Within HSE06 ΔSCF on r2SCAN geometries, the O atom (of those within 4 Å) whose 1s level changes most at interstitial H (charge -1) in amorphous In-Ga-Zn-O (In:Ga:Zn = 1:3:6) (remark: not checked against measurements; a learned potential made the glass; without the cell's charged background, about 0.2 eV higher per unit of positive charge; some sites include a lasting rearrangement of the glass; most sites probably have a lower form) is found to have a ΔE_B(O 1s) relative to the O average in the defect-free film (mean of the 3 sites coordinated to 1 In, 1 Ga and 1 Zn) of -0.47 eV and a site-averaged O 1s CLS in 4-fold zinc coordination (3 sites, site BE minus mean O BE in the defect-free film) of -0.69 eV.

Within HSE06 ΔSCF on r2SCAN geometries, Ti at the Hf position adjacent to an interstitial N atom in baddeleyite-type HfO2 (charge -1, on the O site with 3 Hf at 2.04 to 2.14 Å, atom: O with 1 N at 1.46 Å, 1 Ti at 1.95 Å and 2 Hf at 2.17 to 2.72 Å, part of the defect) (remark: such values missed their lab check) is found to have an O 1s BE shift referenced to the mean over O sites in the pristine host of 0.92 eV.